Calculated properties

formula & space group & method & result \\
\hline
Nb5Os & #65 & r2SCAN & volume per atom 17.1 A^3/atom \\
TbMg4O(BO3)3 & #8 & r2SCAN & optical dielectric constant 2.95; wavenumber of the lowest optical phonon at the Γ point -121 cm⁻¹; top of the phonon spectrum at Γ with the LO–TO correction applied 1429 cm⁻¹ \\
Mn6Fe7 & P-1 & r2SCAN & volume per atom 12.7 A^3/atom \\
Sr15Cu8InIr8O48 & #1 & r²SCAN+U & density 7.17 g/cm^3; E_hull (compound itself excluded from the hull) 22 meV/atom; DOS(EF) 0.04 per eV per atom \\